Calculated properties

[transition-state theory on rev-vdW-DF2 with r2SCAN+rVV10's prefactor] single Ru adatom supported on a WSe2 monolayer sheet (remark: the same calculation in r2SCAN+rVV10 missed its lab check on barriers): rate per path of hopping in the easiest direction (25 °C) = 0.00018 s⁻¹, rate per path of hopping in the easiest direction (100 °C) = 0.46 s⁻¹, rate per path of hopping in the easiest direction (250 °C) = 3400 s⁻¹, rate per path of hopping in the easiest direction (400 °C) = 490000 s⁻¹